formula & case & theory & remark & result \\
\hline
amorphous Si3N4 surface with 4.3 NH2 nm⁻² and 4.3 NH nm⁻² & reaction [C2H3O2]* + Ru(acac)3 → acac* + [C2H3O2]Ru(acac)2 (Ru(acac)3 = tris(acetylacetonato)ruthenium) at a full inhibitor layer of acetic acid (bound by AcOH + NH2* → C2H3O2* + NH3; 4.3 per nm²), less one molecule per cell,, simulation cell cross-section 1.16 nm² & r²SCAN+rVV10 & one patch of a glass that a learned potential made; the slab has a lower form & Bader charge on the reacting Si atom in the transition state 3.14 e; Bader charge on the reacting Ru atom in the transition state 1.68 e \\
α-cristobalite SiO2(101) with an F coverage of 4.9 nm⁻² & ligand transfer F* + HCl → Cl* + HF, which hands Cl to a top Si atom (originally bonded to 3 O and 1 F), 1.63 nm^2 surface supercell & r²SCAN+rVV10 & - & Bader charge on the reacting Si atom in the transition state 3.31 e; Bader charge on the reacting F atom in the transition state -0.79 e; Bader charge on the reacting H atom in the transition state 0.60 e; Bader charge on the reacting Cl atom in the transition state -0.61 e \\
H-covered 4H-SiC(000-1) surface with steps one bilayer high & reaction NH3(g) + H* → NH2* + H2(g) (exchange with a surface group; the two bonds swap partners) at a surface Si atom at a step's edge, periodic surface cell, 2.62 nm² & r²SCAN+rVV10 & - & Bader charge on the reacting Si atom in the transition state 2.89 e; Bader charge on the reacting N atom in the transition state -1.38 e \\
bare W(110) & reaction SiH3(NSi2H6) → SiH2(NSi2H6)* + H*, 1.13 nm² cell & r²SCAN+rVV10 & - & Bader charge on the reacting Si atom in the transition state 1.93 e; Bader charge on the reacting H atom in the transition state -0.42 e \\